Calculated properties

optB88-vdW//rev-vdW-DF2 gives O2(a) → 2 O(a), Al3Sc(111), Al/Sc termination (remark: not checked against measurements) a ΔEr (each adsorbed species calculated separately) of -5.66 eV.
RPBE//rev-vdW-DF2 predicts that the reaction HCl* → Cl* + H* on Ir(111) has a saddle-point energy with respect to the gaseous reactant of 0.27 eV.
r2SCAN predicts that aluminum-site tungsten in GaAl7N8 [Cm] (an ordered alloy, on the 4b site with 4 N neighbours at a mean 1.89 Å) (remark: the spin is unsure) has a number of unpaired electrons per defect of charge +3 of 0.0, a number of unpaired electrons per defect of charge +2 of 1, a number of unpaired electrons per defect of charge +1 of 2, a W site-projected magnetic moment inside the PAW augmentation sphere, defect charge +2 of 0.78 μ_B and a W site-projected magnetic moment inside the PAW augmentation sphere, defect charge +1 of 1.58 μ_B.
rev-vdW-DF2 gives a stack of MoS2, WS2 and WS2 (bottom to top) in AbA CaC BcB stacking (sites lettered from the bottom, anions in capitals, strained to a common lattice) (remark: not checked against measurements) an in-plane lattice parameter a of 3.168 Å, a layer-layer binding energy per vdW interface of 22.48 meV/Å², an electrostatic potential difference (vacuum above minus vacuum below) of 159.7 mV and a 2D electric polarization along the upward surface normal of 1.414 pC/m.
CCSD(T)//ωB97X-D3(BJ) predicts that the gas-phase electron-impact dissociative ionization RuO2H2 + e⁻ → H⁺ + RuO2H + 2e⁻ (remark: not checked against measurements; some of this molecule's thresholds have a large triples correction) has a thermochemical threshold Eth(0 K) of 16.63 eV.
r2SCAN gives CsCu4Se3 [P4/mmm] (r2SCAN structure) an areal ballistic conductance for transport normal to the (001) plane of 0.0766 ×10¹⁵ S/m², an areal ballistic conductance for transport normal to the (100) plane of 0.275 ×10¹⁵ S/m², an areal ballistic conductance for transport normal to the (110) plane of 0.266 ×10¹⁵ S/m², an areal ballistic conductance for transport normal to the (101) plane of 0.262 ×10¹⁵ S/m² and an areal ballistic conductance for transport normal to the (111) plane of 0.259 ×10¹⁵ S/m².
HSE06 on r²SCAN geometries gives a Ga atom (bonded to 4 O; 3.52 Å from the defect) at an O vacancy holding two H (charge 0; as two H on metals; the missing O was bonded to 4 Zn; nearest metals Zn at 1.7 Å, Zn at 1.8 Å, Zn at 2.8 Å, Zn at 2.9 Å and Zn at 3.7 Å) in gallium zinc oxide (amorphous, 1 Ga per 5 Zn) (remark: such values missed their lab check; a learned potential made the glass; the sign means little, as η is near 1) a ⁷¹Ga quadrupolar coupling constant C_Q of -13.2 MHz.
r²SCAN+rVV10 gives La/P co-doped tetragonal HfO2 (P42/nmc) with 9.38% La and 9.38% P on the cation sites (stress-free, one quasi-random Hf26La3P3O64 cell) (remark: the tetragonal cell is distorted, and is tetragonal only on average) an ECN(O) of 2.7 and a mean bond length of oxygen atoms of 2.014 Å.
r2SCAN gives polar Pca2₁ Hf0.75Zr0.25O2 containing Sr on 6.25% of cation sites together with compensating O-site vacancies on 3.12% of O sites (stress-free, one quasi-random Hf23Zr7Sr2O62 cell) (remark: not checked against measurements) a mean high-frequency relative permittivity of 4.67.
HSE06 gives oxygen-site sulfur in HfZrO4 [Pc] (an ordered alloy, in its lowest form at each charge) (remark: not checked against measurements) a change in defect formation energy at -1.5% volumetric strain under hydrostatic deformation, charge state +2, Fermi level at the VBM of 278 meV, a change in defect formation energy at +1.5% volumetric strain under hydrostatic deformation, charge state +2, Fermi level at the VBM of -286 meV, an E_form(ε_biax = -2%) − E_form(ε_biax = 0), (001) plane, q = +2, EF = EV of 478 meV, an E_form(ε_biax = +2%) − E_form(ε_biax = 0), (001) plane, q = +2, EF = EV of -491 meV, a change in defect formation energy at -1% strain under uniaxial stress along [100], charge state +2, Fermi level at the VBM of 74 meV and a change in defect formation energy at +1% strain under uniaxial stress along [100], charge state +2, Fermi level at the VBM of -73 meV.
r²SCAN-D4//ωB97X-D3(BJ) gives the exchange reaction CuCl(g) + SiH2I2(g) → CuI(g) + SiH2ClI(g) (remark: not checked against measurements) a ΔH_rxn at 298 K of -55.6 kJ mol⁻¹.
LDA predicts that wurtzite AlN doped with 4.17% Sc on the cation sites (stress-free, one quasi-random Al46Sc2N48 cell) has a c-axis longitudinal speed of sound under open-circuit conditions of 10.63 km/s.
r²SCAN molecular dynamics gives one impact of a neutral 8 eV He atom on adsorbate-free W(100) (incident along the normal, on a line that passes 1.86 Å from W at the top and 1.91 Å from W at the top, slab at 0 K, depths below the host's highest atom, negative above it) (remark: one trajectory, not a mean) an E_kin of the projectile at 0.7 fs of 7.94 eV, an E_kin of the projectile at 4 fs of 7.78 eV, an E_kin of the projectile at 7.4 fs of 7.40 eV, an E_kin of the projectile at 10.9 fs of 6.63 eV, an E_kin of the projectile at 14.7 fs of 5.10 eV and an E_kin of the projectile at 19.3 fs of 2.84 eV.
PBEsol (partly with r²SCAN force constants) + T-matrix and Boltzmann transport predicts that antimony-site silicon in zinc-blende GaSb (charge -1, no free-carrier scattering, 1e20 defects/cm³) (remark: the same calculation in r2SCAN missed its lab check on dopants that give free carriers; the defect's scattering is probably a little low; the host's gap nearly or wholly closes in this functional) has a LTC at room temperature with the defect modelled solely by changes in interatomic force constants of 27.4 W/m·K.
r²SCAN+rVV10//rev-vdW-DF2 gives an adlayer of atomic N on Si-terminated Mo5Si3(110) (1.01 nm² cell) (remark: not checked against measurements) an adsorbate formation energy averaged over the layer, 1.0 nm⁻², with the chemical potential set by N2(g) of -1.07 eV.
rev-vdW-DF2 predicts that Rh cluster with 2 atoms on a free-standing MoS2 single layer containing V_S at one in 16 top S sites (lowest form found, unreacted with the surface) (remark: the same calculation in r2SCAN+rVV10 missed its lab check; each separated part has a vacancy of its own) has a binding energy per atom relative to isolated adatoms (positive = bound) of -0.49 eV and an energy required to detach a single atom from the cluster onto the bare surface as an isolated adatom of -0.99 eV.
scalar-relativistic ωB97M-V gives a two-atom system of uncharged Ti and Tl in free space (lowest electronic state found, relative to the separate atoms) (remark: not checked against measurements; lacks spin-orbit coupling, which matters here) an interatomic potential at 1.6 Å of 17.78 eV, an interatomic potential at 1.8 Å of 8.217 eV, an interatomic potential at 2 Å of 3.414 eV, an interatomic potential at 2.2 Å of 1.109 eV and an interatomic potential at 2.4 Å of 0.027 eV.
ωB97M-V/SMD//B3LYP-D4 gives the reaction of the silicon oxynitride model cluster Si(NHSiH3)(OSiH3)(OH)-NHSiH3 with HF and H3O⁺ in water to break the Si–N bond (3 further explicit waters, etchant at 1 mol/L, its parts already together, associative path) (remark: this method missed its lab check) a Gibbs energy ΔG of the post-reactive complex relative to the reactants at infinite separation (25 °C) of -72.1 kJ mol⁻¹.
LAK on r²SCAN geometries gives an H atom (neighbours Zn at 1.65 Å (which has 3 O), Zn at 1.68 Å (3 O); nearest O at 2.71 and 2.74 Å) at an O vacancy holding two H (charge +1; as two H on metals; the missing O was bonded to 4 Zn; nearest metals Zn at 1.8 Å, Zn at 1.9 Å, Zn at 2.3 Å, Zn at 2.4 Å and Zn at 3.1 Å) in indium zinc oxide (amorphous, 1 In per 5 Zn) (remark: a learned potential made the glass; the structure isn't a minimum in HSE06; this form is never the stable one in HSE06) a s-projected atomic spin population (PAW sphere) of 0.001 electrons.
LAK on r²SCAN geometries predicts that an In atom (bonded to 5 O at 2.00 to 2.22 Å) in amorphous In-Ga-Zn oxide (In:Ga:Zn = 2:2:1) (defect-free, quenched sample 1) (remark: such values missed their lab check, which had only other elements; a learned potential made the glass) has a C_Q(¹¹⁵In) of 225 MHz.
r²SCAN+rVV10 predicts that HfCp2Me2 adsorbed on TiN(111), with a full layer of O in the places of the next N, and H on one O in three (coverage 1.08 per nm², intact) (remark: an idealized termination) has a shortest non-bonded adsorbate C to surface H distance of 2.22 Å and a largest-magnitude change in Hf-C bond length on adsorption (signed) of -0.017 Å.
r²SCAN+rVV10 gives wurtzite Al0.67Sc0.33N with Ga on 16.7% of the cation sites ((0001) film at +2% biaxial strain, one quasi-random Al24Sc16Ga8N48 cell) (remark: not checked against measurements) a static k value perpendicular to the c-axis at fixed strain of 10.08 and an ε33^S (static) of 15.00.
r²SCAN on HSE06 geometries gives Si on Sn's site in rutile SnO2 [P42/mnm] (charge +1, spin 1/2, about C2v symmetry, nucleus: Sn with 6 O at 2.03 to 2.24 Å, 2.24 Å from the atom with the most spin, mean of 2 alike) a Voronoi atomic spin population ρ of -0.007 electrons.
rev-vdW-DF2 predicts that rock-salt ZrN has an ω_max (no LO–TO splitting) of 500 cm⁻¹, a zero-point vibrational energy of 0.061 eV/atom and a lattice vibrational entropy at T = 298 K per mol of formula units of 39.2 J/(mol K).